transition-state theory on rev-vdW-DF2//r²SCAN+rVV10 run on pristine Ru(0001), reaction HfCpCl3 → Hf(C5H5)Cl2* + Cl* (HfCpCl3 = trichloro(cyclopentadienyl)hafnium) at a full inhibitor layer of acetic acid (bound by AcOH → C2H3O2* + ½ H2; 7.6 per nm²), less one molecule per cell,, surface cell area 1.57 nm², p = 10 Pa (remark: not checked against measurements; from a constrained structure, not a true saddle; the inhibitors move aside, over an unknown barrier; with estimated vibrations) finished: log10 of the first-order rate constant for reaction of the adsorbed species, in s⁻¹, at 250 °C = -18.1